DFT results

| Formula | Symmetry | Functional | Result | measured |
|---|---|---|---|---|
| indium monoselenide | #58 | HSE06 | calculated band gap 1.17 eV | InSe (hexagonal): band gap = 1.32 eV (30 K) |
| Cd₃Li₉Sr | #12 | r²SCAN | states at the Fermi level 0.38 per eV per atom | - |
| AcAg₂F₈Pb | #2 | r²SCAN | volume 16.5 Å³/atom | - |
| strontium gallate | #122 | r²SCAN | energy above hull 97 meV/atom; cohesive energy 5.05 eV/atom; density 5.16 g/cm³ | - |
| InTa3S6 | P63/mcm | r²SCAN | quadrupole coupling size (S) 3.54 MHz; highest NQR line (S) 1.81 MHz | - |
| AlLi₅Ni₄O₁₀ | #1 | r2SCAN+U | electron density of states mass 5.2 m_e; effective density of conduction states at 300 K 3e+20 per cm³; distance to the next conduction band of its spin 0.09 eV; hole mass 2.7 m_e; hole density of states mass 3.6 m_e; effective density of valence states at 300 K 1.7e+20 per cm³ | - |
| NpO₈S₂ | #12 | r2SCAN+U | magnetisation 0.27 T | - |
| Ga₃Ir₄La₂Sn | #115 | r²SCAN | nearest neighbours (Ir–Ga) 2.49 Å; nearest neighbours (Ir–Sn) 2.61 Å; nearest neighbours (La–Ir) 3.25 Å | - |